{"formula": "Cl-terminated Si(001)-(2×1) except at the reaction site", "case": "reaction SiH4(g) → SiH3* + H* (dissociative adsorption) at the two atoms of one dimer (bare Si and bare Si), A = 2.36 nm² per surface cell", "xc": "RPBE//r²SCAN+rVV10", "remark": "r2SCAN+rVV10 missed its lab check on barriers", "activation barrier relative to the adsorbed state [eV]": 0.26, "transition state energy with respect to the isolated reactants [eV]": 0.24, "reverse barrier height Eb,rev [eV]": 1.92}
{"formula": "SiHF* dissociation to SiF* + H* on Si-terminated PtSi(011) (cell axes ordered b < a < c)", "xc": "RPBE//rev-vdW-DF2", "remark": "the barrier may be too low, as DFT didn't follow the whole path", "forward barrier Ea,fwd, referenced to the adsorbed reactant [eV]": 0.58}
{"formula": "CCHO on the (211) surface of iridium", "xc": "rev-vdW-DF2", "shortest C–Ir bond length between adsorbate and surface [Å]": 2.13, "shortest O–Ir bond length between adsorbate and surface [Å]": 2.15, "C–C bond length in the adsorbate [Å]": 1.44, "C–H bond distance in the adsorbate [Å]": 1.10, "C–O bond distance in the adsorbate [Å]": 1.26}
{"formula": "α-cristobalite SiO2(101) with 2.4 OSiMe3 and 2.4 OH per nm²", "case": "C atom (in C4H12N2Sn, which has no bond to the surface; bonded to 3 H and N; one of 4 alike) of reacted Sn(NMe2)4 (split into C4H12N2Sn (with no bond to the surface), C2H6N (on Si) and C3H9N (with CH3 from the slab, with no bond to the surface)), coverage 0.61 per nm²", "xc": "PBEsol ΔSCF on r²SCAN+rVV10 geometries", "remark": "its lab check passed, but had no case like this; one of several forms of this termination; other products may be lower", "C 1s core-level binding energy (CLBE, from the surface's pre-adsorption vacuum level, aligned to one measured peak) [eV]": 289.86}
{"formula": "the gas-phase reaction AlH2Et → AlH3 + C2H4", "xc": "transition-state theory on PBE0-D3(BJ)", "remark": "not checked against measurements; the saddle lies below the separated products", "log10 of the high-pressure-limit unimolecular rate constant k∞ in s⁻¹ at 200 °C": -0.4, "log10 of the high-pressure-limit unimolecular rate constant k∞ in s⁻¹ at 300 °C": 1.9, "log10 of the high-pressure-limit unimolecular rate constant k∞ in s⁻¹ at 400 °C": 3.5}
{"formula": "LuCoGe2", "sg": "Cmcm, No. 63", "case": "at the r2SCAN equilibrium geometry, lattice constants ordered a < c < b", "xc": "r²SCAN + Boltzmann transport with a constant mean free path", "remark": "this method missed its lab check; so anisotropic that a polycrystal's value can lie far from the mean", "normal Hall coefficient at 295 K (low field along a, negative for n-type conduction) [×10⁻¹⁰ m³/C]": 2.82, "normal Hall coefficient at 295 K (low field along b, negative for n-type conduction) [×10⁻¹⁰ m³/C]": 0.220, "low-field ordinary RH (295 K, H ∥ c) [×10⁻¹⁰ m³/C]": 2.12, "direction-averaged initial slope dρ_H/dB of the ordinary Hall resistivity at 295 K (negative if electron-like) [×10⁻¹⁰ m³/C]": 1.72}
{"formula": "zincblende gallium(III) arsenide", "case": "P on the Ga site (PGa)", "xc": "r²SCAN with HSE06 band edges", "remark": "spin-orbit coupling matters here, and is left out", "(+2/+1) level relative to the valence band maximum [eV]": 0.54, "(+2/+1) level's depth below the conduction band minimum [eV]": 0.81, "(+1/0) level relative to the valence band maximum [eV]": 0.91, "(+1/0) level's depth below the conduction band minimum [eV]": 0.45}
{"formula": "amorphous InGaZnO4 with a low mass density of 5.53 g cm⁻³", "case": "O atom (bonded to 3 In; 1.79 Å from the defect) at interstitial H (charge +1; as a hydroxyl; nearest metals Ga at 2.3 Å, In at 2.8 Å, In at 2.9 Å, In at 3.2 Å and In at 3.3 Å)", "xc": "HSE06 on r²SCAN geometries", "remark": "such values missed their lab check; a learned potential made the glass", "¹⁷O quadrupolar coupling constant C_Q [MHz]": -3.75}